First-principles data

Task: estimate the r2SCAN+rVV10 result for LaSiTe₃ in No. 14.
Answer: modulus of rigidity (G) 19 GPa and elastic modulus 49 GPa

Q: What does r²SCAN give for Cu2ZnGeTe2S2 in P1?
A: The modulus of rigidity (G) is 31 GPa and the elastic modulus is 81 GPa.

Q: What does r2SCAN+rVV10 give for Dy6Co2Sn in Immm?
A: The modulus of rigidity (G) is 29 GPa and the elastic modulus is 75 GPa.

Q: What does r2SCAN+U give for NiB₂O₄ in No. 15?
A: The modulus of rigidity (G) is 125 GPa and the elastic modulus is 313 GPa.

Task: estimate the r2SCAN+U result for Sr₈Cu₈BrF₃₁ in No. 8.
Answer: modulus of rigidity (G) 26 GPa and elastic modulus 69 GPa

Q: What does r²SCAN give for Zr₅MoN₆ in No. 12?
A: The modulus of rigidity (G) is 141 GPa and the elastic modulus is 360 GPa.

Q: What does r²SCAN give for MgZr₂N in No. 166?
A: The modulus of rigidity (G) is 42 GPa and the elastic modulus is 109 GPa.

Q: What does r²SCAN give for ThRh₃B in No. 221?
A: The modulus of rigidity (G) is 67 GPa and the elastic modulus is 181 GPa.